orthorhombic RuS₂ (Pnnm), (101) slab | r²SCAN | valence band maximum below the vacuum level: 4.86 eV
orthorhombic Pa₂Si₂O₉ (Pmmn), (100) slab | r²SCAN | valence band maximum below the vacuum level: 7.39 eV